{"formula": "In3CuAg12", "sg": "P4/mmm", "case": "neutral O interstitial (O_i), calculated in a cell of 32 atoms", "xc": "DFT-PBEsol", "density of states within about 0.4 eV of the Fermi level [states/eV per atom]": 0.293}
{"formula": "RbGdO2", "sg": "R-3m", "case": "(11-20) surface, 5.3 Å film", "xc": "DFT (LDA)", "net magnetic moment [μB/atom]": 1.8}
{"formula": "InCdLiTe2Se", "sg": "P1", "xc": "hybrid DFT (HSE06)", "mean distance from Te to its 4 nearest neighbours [Å]": 2.831}
{"formula": "SnHgS2", "sg": "P-3m1", "xc": "r²SCAN+D3(BJ)-ATM", "formation energy [eV/atom]": -0.4}
{"formula": "Bi5Ba8Te", "sg": "I-4", "case": "Mn replacing Bi (Mn_Bi) (site 2 of 2), site fraction 1/10", "xc": "DFT (r2SCAN)", "density of states within about 0.4 eV of the Fermi level [states/eV per atom]": 0.221, "spin polarisation near the Fermi level [%]": -28.35, "net spin moment of the cell [μB]": 5.981, "largest spin moment on one atom [μB]": 5.232}
{"formula": "Ba2CN2BrI", "sg": "Cm", "case": "neutral Br vacancy, 28-atom cell", "xc": "BEEF-vdW", "net spin moment of the cell [μB]": 1, "largest spin moment on one atom [μB]": 0.022}
{"formula": "CrGaSe3", "sg": "Cmc21", "xc": "r²SCAN+rVV10", "mean electron effective mass [m_e]": 0.77}
{"formula": "Sn3Pd4Sr2As", "sg": "P-4m2", "case": "Ni replacing Pd (Ni_Pd) (site 3 of 3), site fraction 1/16", "xc": "hybrid DFT (HSE06)", "density of states within about 0.4 eV of the Fermi level [states/eV per atom]": 0.390}